According to ωB97M-V/SMD//B3LYP-D4, the aqueous cleavage of the Si-Si bond of SiH(OSiH3)2-SiH3 (a cluster model of silicon's native oxide) by acid hydrolysis with H3O⁺ (3 additional explicit H₂O, etchant at 1 mol L⁻¹, alternative pathway (direct, no adduct) rather than the lowest found) (remark: this method missed its lab check; probably too high, as the hydronium must stay beside the bond) has a ΔG‡(25 °C, largest rise from reactants or any earlier minimum) of 159.0 kJ/mol. At the HSE06 (relaxed in HSE06) level, interstitial hydrogen in amorphous SnO2 (remark: a learned potential made the glass; not checked against measurements; some of its traps are shallow in r2SCAN, and may ionise in a larger cell) shows a SD over sites of E(OH beside 2 trapped e⁻) − E(hydride) at q = -1 of 0.47 eV. At the DFT-r2SCAN level, P on the Si site at the coincidence interface between tetragonal WSi2(110) and Ta-terminated TaN(0001) in the WC structure (A = 0.71 nm² per solute, coincidence lattice of 4:9 surface meshes, azimuthal rotation 0.2°, TaN strained by 3.1% and 2.3%) (remark: this method missed its lab check; an idealized interface, with no sites tried inside the TaN; the host has moments that may be an artifact; the conductor would break within itself first) shows a change in ideal work of separation per segregant atom, Rice-Wang thermodynamic model, segregant on the WSi2 fracture surface (negative if embrittling) of -0.03 eV and a ΔW_sep/A, solute on the WSi2 fracture surface of -0.01 J/m2. At the LAK on r²SCAN geometries level, an In atom (bonded to 4 O; 2.86 Å from the defect) at an O vacancy with one H 2.7 Å away (charge -1; as H on metal; the missing O was bonded to 1 In, 1 Ga and 1 Zn; the metals nearest to the vacant site are Zn at 1.8 Å, In at 1.8 Å, In at 2.8 Å, In at 2.9 Å and Ga at 3.1 Å) in amorphous phase of In-Ga-Zn-O with 4:2:3 cation stoichiometry (remark: such values missed their lab check, which had only other elements; a learned potential made the glass; metals trap two of the electrons, and in HSE06 such forms are almost never as stable as charge +1) shows a C_Q(¹¹⁵In) of 300 MHz. According to rev-vdW-DF2, the band of the bend of CH bonded to two C and Ru (mixed with the C-C stretch of CH bonded to two C and Ru; the highest in wavenumber of 5 such; one mode per cell) at the reacting site after the step Ru(EtCp)2 → C14H17Ru* + H* (Ru(EtCp)2 dissociates at a C-H bond of an ethyl's CH3) on bare (111)-oriented Ir (cell area 1.0 nm²) (remark: not checked against measurements; the product may have lower forms) has an integrated IR absorption intensity per cell, polarised along the surface normal of 0.0 km/mol. At the RPBE at r²SCAN's lattice level, the C-Ca pair (C_Al–Ca_Al) in alpha-aluminum(III) oxide [R-3c] (charge -3, C1 symmetry, local vibrational mode: the only one found about its light atoms) (remark: its lab check passed, but had no case like this) shows a harm. freq. of 1046 cm⁻¹. According to r²SCAN+rVV10, a polar o-phase (Pca21) Hf0.5Zr0.5O2 (111) film with 10 layers of metal ions and vacuum on both sides (P_s along c, interleaved Hf and Zr atomic layers, H⁺(ads) on the negative surface and OH⁻(ads) on the positive, 1 each per 45 Å² cell) (remark: not checked against measurements; sensitive to the arrangement of H; the k-mesh can miss a band edge) has an ionization energy at the positive polar face of 6.57 eV, an ionization energy of the negative polar surface of 5.63 eV, an electron affinity (positive polarization face) of 2.83 eV, an electron affinity (EA) on the face with negative polarisation charge of 1.89 eV and a calculated band gap E_g (counting any surface states) of 3.74 eV. According to rev-vdW-DF2//r²SCAN+rVV10, the reaction OH* + MeSO3H → O3SMe* + H2O (surface group's replacement) on hydroxylated bixbyite Y2O3(111), with 3.1 bridging OH per nm² (1.94 nm² cell) (remark: not checked against measurements; a barrierless path may exist; a higher saddle may lie on the way; a lower path may exist; the product isn't quite the equation's; the saddle covers only a later part of the step; the saddle covers only part of the step; the saddle may be that of another motion) has a reverse barrier from the adsorbed products of 0.75 eV. According to r²SCAN ΔSCF on HSE06 geometries, a Si atom (bonded to 4 O at 1.61 to 1.75 Å; 2.5 Å from the defect's centre; 4.6 Å into the amorphous SiO2 from the interface at the Si face (0001) of 4H-SiC) at an O vacancy (charge +1; spin moment 1 μB; 5.4 Å into the amorphous SiO2 from the interface at the C face (000-1) of 4H-SiC) in a stack of 4H-SiC substrate with its polar faces covered by nitrided SiO2 (remark: atoms' shifts narrowly missed their lab check; one small model of the interface; the mean of any spin-split line; the carrier is trapped on other atoms nearby; the frozen core made Si's shifts 12% too large in test molecules; not converged with the cell's size) has a defect-induced shift in the Si 2p binding energy of the same atom of 1.34 eV. At the DFT-r2SCAN level, interstitial Li at the Si core of the basal 90° Shockley partial in hexagonal carborundum (SiC) [P63mc] (4H polytype, Burgers vector 1/3⟨1-100⟩, line along ⟨11-20⟩, glide plane (0001), core structure: glide set, with the single-period reconstruction, one defect per 12.3 Å of line) (remark: this method missed its lab check in Si; the clean core has a lower form, which was corrected for) shows a dislocation binding energy of the defect with charge +1, positive if attractive of 0.36 eV. According to PBEsol on HSE06 geometries, F on O's site next to a vacancy of O in hexagonal La2O3 [P-3m1] (charge -3, spin 1, on the O site with 6 La at a mean 2.73 Å and the O site with 4 La at a mean 2.39 Å, about C1 symmetry, nucleus: La with 6 O at 2.31 to 2.72 Å and 1 F at 2.95 Å, 3.83 Å from the atom with the most spin) (remark: hardly checked against measurements for such a metal; the ground state is unsure; the orbital term is left out, and may be large; the isotropic part lacks core polarization) has an isotropic part of the ¹³⁹La hyperfine tensor of 94.6 MHz and a lanthanum-139 axial hyperfine parameter b (with A∥ = a + 2b) of 10.8 MHz. At the r²SCAN with a full core hole level, an O atom (neighbours Zn at 1.98 Å (which has 4 O), In at 2.07 Å (6 O), In at 2.25 Å (6 O)) in amorphous oxide of In and Zn in the atomic ratio 2:1 (defect-free, melt-quenched sample 7, broadened by 1 eV, energy scale aligned to the experimental peak of ZnO) (remark: such values missed their lab check; a learned potential made the glass) shows a leading-edge position of the O K-edge XAS at σ_abs = 0.25 Mb of 531.14 eV, an absorption-weighted mean photon energy ⟨E⟩ at the O K edge from 528 to 548 eV of 537.98 eV, a 1st peak energy in O K-XANES (of 3 peaks) of 532.9 eV, an absorption peak position E_peak at the O K edge (peak 2 of 3) of 535.5 eV and an O K-edge absorption peak energy (3rd of 3 peaks) of 537.0 eV. At the HSE06 ΔSCF level, an In atom (bonded to 5 O at 2.01 to 2.33 Å; 4.0 Å from the defect's centre; 0.7 Å into the amorphous SiO2 from the interface) at an O vacancy with added N (charge +5; 2.1 Å into the amorphous InGaZnO4 from the interface) in a stack of amorphous SiO2 on amorphous InGaZnO4 (remark: atoms' shifts narrowly missed their lab check; one small model of the interface; includes a wider rearrangement of the stack; an unsure alignment; atoms move off their sites; the passivant doesn't stay bonded at the defect) shows a defect-induced shift in the In 3d binding energy of the same atom of 2.25 eV. According to HSE06-D3(BJ) on r²SCAN+rVV10 geometries, a bilayer of ZrSSe (S-Zr-Se from the bottom) on ZrSe2 in AbC CaB stacking (stacking written from the bottom layer up, anion sites capitalized, lattice mismatch fully accommodated by strain) (remark: not checked against measurements; sensitive to the layer spacing, which this method didn't relax) has a relative energy with respect to AbC AbC stacking of 128.78 meV per unit cell. At the r²SCAN+rVV10 level, the reaction Ga-O + CH3OH → Ga-OCH3 + H-O of one molecule with one Ga-O bond in amorphous InGaZnO4 (at one 1.84 Å bond picked for a low transition state, with the attacked Ga bonded to 4 O, and the leaving O to 3 Ga at angles of 114° and 152° to the bond) (remark: barely checked against measurements; a learned potential made the glass; other bonds change too; probably about 0.2 eV too low, to judge by coupled cluster on molecules; the search is unsure in glasses with a metal; includes the molecule's move from another atom, where it may react more easily; the attacked bond doesn't fully break; a higher saddle may lie on the way) shows a transition-state energy above the molecule's lowest state beside the bond of 0.47 eV. At the PBEsol ΔSCF on HSE06 geometries level, an O atom (bonded to 4 Al at 1.88 to 2.17 Å; 2.4 Å from the defect's centre; 3.2 Å into the amorphous Al2O3 from the interface at the N face (000-1) of Al0.25Ga0.75N) at an O vacancy (charge 0; 1.7 Å into the amorphous Al2O3 from the interface at the N face (000-1) of Al0.25Ga0.75N) in a stack of Al2O3 on Al0.25Ga0.75N(0001) (remark: atoms' shifts narrowly missed their lab check; one small model of the interface; the glass has partly ordered; atoms move off their sites; a bond of the stack has broken) shows an oxygen 1s binding energy minus its average over the interior of the amorphous Al2O3 lacking the defect of 1.27 eV, a ΔE_init(O 1s) relative to the mean binding energy inside defect-free a-Al2O3 of 1.49 eV and an O 1s binding energy shift arising from final-state effects, relative to the average line inside the amorphous Al2O3 in the absence of the defect of -0.22 eV.